{"compound": "TaMoS3Te", "space_group": "P3m1", "system": "+2% biaxial strain in the (0001) plane, other dimensions held", "method": "rVV10", "remark": "doubtful: two programs disagree under rVV10", "average DOS within approximately ±0.2 eV of the Fermi level [states/eV per atom]": 0.488}